First-principles data

Formula  Theory  Remark  Result
the gas-phase dissociative electron attachment e⁻ + LaCl2(OMe) → LaCl2 + OCH3⁻  PBE0-D3(BJ)//ωB97X-D3(BJ)  not checked against measurements  minimum energy thermochemically required for the reaction at 0 K 3.40 eV
bond-breaking step that turns adsorbed HfNCl3 into adsorbed HfNCl2 plus chlorine adatom on Hf/N-terminated HfN(100)  rev-vdW-DF2  this method puts whole depositions too far uphill; the program warned about an electronic state  reaction energy for separately adsorbed reactants and products 0.38 eV
CCHCHCCHC adsorbed on Ir(111)  optB88-vdW//rev-vdW-DF2  the same calculation in rev-vdW-DF2 missed its lab check  formation energy referenced to gas-phase CH4 and H2 6.01 eV
Al(CH3CH(CH2)CH3)2(EtCp) adsorbed on Al/Co-terminated CoAl(110)  r²SCAN+rVV10//rev-vdW-DF2  the same calculation in rev-vdW-DF2 missed its lab check; the program warned about an electronic state; the slab's lower magnetic state isn't used  adsorption energy (negative values indicate binding) -3.55 eV; formation energy referenced to solid Al and gas-phase CH4 and H2 10.00 eV